r2SCAN on HSE06 geometries predicts that V_Al in wurtzite AlN in P63mc (charge 0, spin 3/2, about C3v symmetry, nucleus: Al with 4 N at 1.86 to 1.89 Å, 1.86 Å from the atom with the most spin, mean of 6 alike) has a quadrupole coupling constant CQ(²⁷Al) of -2.71 MHz and a net spin within the atom's Voronoi cell of -0.002 electrons.

r2SCAN on HSE06 geometries predicts that C on Al's site next to a vacancy of Al in α-Al2O3 in R-3c (charge +2, spin 2, about C1 symmetry, nucleus: Al with 6 O at 1.82 to 2.05 Å, 1.89 Å from the atom with the most spin) (remark: the ground state is unsure) has a quadrupole coupling constant CQ(²⁷Al) of -4.02 MHz and a net spin within the atom's Voronoi cell of -0.007 electrons.

PBEsol on HSE06 geometries gives Al_Si in hafnon (HfSiO4) (charge +1, spin 1, about C2 symmetry, nucleus: Al with 4 O at 1.68 to 1.79 Å, part of the defect, 1.79 Å from the atom with the most spin) (remark: a lower, rearranged state exists; not a gapped ground state in this method) a quadrupole coupling constant CQ(²⁷Al) of -16.5 MHz and a net spin within the atom's Voronoi cell of -0.008 electrons.

r2SCAN on HSE06 geometries gives a H_i-Al_Hf pair in monoclinic HfO2 (charge +1, spin 1/2, about C1 symmetry, nucleus: Al with 6 O at 1.87 to 2.18 Å, part of the defect, 2.93 Å from the atom with the most spin) (remark: a lower, rearranged state exists) a quadrupole coupling constant CQ(²⁷Al) of 6.62 MHz and a net spin within the atom's Voronoi cell of -0.003 electrons.

PBEsol on HSE06 geometries predicts that Al_i in c-Si (charge +2, spin 1/2, about Td symmetry, nucleus: Al with 10 Si at 2.48 to 2.77 Å, part of the defect and with the most spin) (remark: another electronic state than HSE06's; not a gapped ground state in this method) has a quadrupole coupling constant CQ(²⁷Al) of 0.00 MHz and a net spin within the atom's Voronoi cell of 0.001 electrons.